crystal; space group; system; method; remark; result
indium gallium oxide (amorphous, 1 In per 5 Ga); -; "O atom (bonded to 3 Ga; 2.34 Å from the defect) at interstitial H (charge -1; as H on metal; nearest metals Ga at 1.6 Å, Ga at 2.1 Å, In at 2.9 Å, Ga at 3.0 Å and Ga at 3.0 Å)"; LAK on r2SCAN geometries; "such values missed their lab check; a learned potential made the glass; usually not the lowest form at this charge"; quadrupole coupling C_Q of ¹⁷O 5.11 MHz
M-phase (P21/c) HfO₂ (1̄11) film with 6 layers of metal ions and vacuum on both sides; -; 1 substitutional Ca (Hf site, second cation layer) and 1 V_O per 44 Å² supercell, clean slab; r2SCAN+rVV10; "not checked against measurements; includes a move of the O vacancy to the surface"; "solution energy (taking up rock-salt CaO and giving off monoclinic HfO2) 0.681 eV per Ca; change on doping in the vacuum-level step (face near the dopants minus far face) -0.74 eV"
an O vacancy holding one H in amorphous In-Ga oxide (In:Ga = 1:2); -; -; HISS; "a learned potential made the glass; not checked against measurements; leaves out levels buried in the valence band; some of its traps are shallow in r2SCAN, and may ionise in a larger cell"; standard deviation over sites of the filled Kohn-Sham defect level (charge -1) 0.42 eV
bromellite (BeO); -; interstitial Pd atom (Pdᵢ), Δμi = 0 for all elements, relative to the elemental phases; r2SCAN with HSE06 band edges; "a lower state may be missing; not checked against measurements"; "formation energy with Fermi level in mid gap 10.91 eV; most stable charge with Fermi level in mid gap 0.00 e"
Ge; -; N-vacancy complex (VGe–NGe), at the measured lattice, charge 0, spin 1/2, about Cs symmetry, nucleus: Ge with 3 Ge at 2.45 to 2.47 Å, with the most spin; r2SCAN on HSE06 geometries; "probably depends on the cell's size; sensitive to the k-mesh"; net spin on the atom (in its Voronoi cell) 0.319 electrons
amorphous oxide with a metal composition of In:Ga:Zn = 5:1:6; -; "O atom (bonded to 4 In; 2.27 Å from the defect) at an O vacancy (charge +2; the missing O was bonded to 3 In; nearest metals In at 2.1 Å, In at 2.3 Å, In at 2.4 Å, In at 3.0 Å and In at 3.2 Å)"; r2SCAN; "not checked against measurements; a learned potential made the glass; without the cell's charged background, about 0.2 eV higher per unit of positive charge; with the core hole its sign may differ"; "initial-state O 1s binding-energy shift (relative to its element's mean in the defect-free film) 0.56 eV; initial-state O 1s binding-energy shift (relative to the same atom without the defect) 0.69 eV"
InN; -; As-for-N substitution (AsN), defect conc. 1E20/cm³, charge 0; PBEsol (partly with r2SCAN force constants) + T-matrix and Boltzmann transport; "the same calculation in r2SCAN missed its lab check; the host's gap nearly or wholly closes in this functional"; "lattice thermal conductivity at 300 K (perpendicular to c) 51.8 W/(m K); lattice thermal conductivity at 300 K (along c) 56.0 W/(m K)"
amorphous oxide with a metal composition of In:Ga:Zn = 1:3:2; -; "O atom (bonded to 2 In, 1 Ga and 1 Zn; to 2 In and 1 Ga without the defect; 3.89 Å from the defect) at interstitial H (charge -1; as a hydroxyl; nearest metals Ga at 2.3 Å, Zn at 2.4 Å, Zn at 2.7 Å, In at 2.8 Å and Ga at 2.8 Å)"; r2SCAN; "such values missed their lab check; a learned potential made the glass; metals trap two of the electrons, and in HSE06 such forms are almost never as stable as charge +1; includes a lasting rearrangement of the glass"; "quadrupole coupling C_Q of ¹⁷O 4.46 MHz; field-gradient asymmetry η 0.55"
cubic ordered In₀.₂₅Al₀.₇₅As; P4̄3m, cubic; Nb-for-In substitution (NbIn), alloy with an ordered atomic arrangement; r2SCAN with HSE06 band edges; -; "zero phonon line (electron capture at charge +1) 1.45 eV; relaxation energy (electron capture at charge +1) 0.12 eV; mean phonon energy (electron capture at charge +1) 37 meV; lower bound on the Huang Rhys factor (electron capture at charge +1) 3.3; classical barrier to nonradiative capture (electron capture at charge +1) 3.54 eV; emission width at 300 K (electron capture at charge +1) 0.20 eV"
tetragonal ZrSiO₄; I4₁/amd, tetragonal; Li-for-Zr substitution (LiZr); DD-RSH-CAM; -; "distance from the Li atom to its nearest neighbour, O (charge -1) 1.97 Å; displacement of the Li atom from the lattice site (charge -1) 0.42 Å; distance from the Li atom to its nearest neighbour, O (charge -3) 2.19 Å; displacement of the Li atom from the lattice site (charge -3) 0.03 Å"
A-type La₂O₃; -; O monovacancy paired with a Hf-for-La substitution (VO–HfLa), net charge +1, on the oxygen lattice site with 6 O–La bonds of 2.73 Å; r2SCAN; leaves out electrons in basins with no nucleus; "Bader charge of O (one atom 3.2 Å from the defect's centre) -1.35 e; Bader charge of O (one atom 3.3 Å from the defect's centre) -1.36 e; Bader charge of O (one atom 3.4 Å from the defect's centre, the lower in value of 2 sorts there) -1.42 e; Bader charge of O (one atom 3.4 Å from the defect's centre, the higher in value of 2 sorts there) -1.36 e; Bader charge of O (one atom 3.6 Å from the defect's centre) -1.37 e; Bader charge of La (one atom 4.0 Å from the defect's centre) 2.09 e"
the gas-phase dissociation Co(C2Me2)(CO)2(NO) → Co(CO)2(NO) + MeC≡CMe; -; C2Me2: 2-butyne; PBE0-D3(BJ)//ωB97X-D3(BJ); not checked against measurements; bond dissociation energy at 0 K 0.94 eV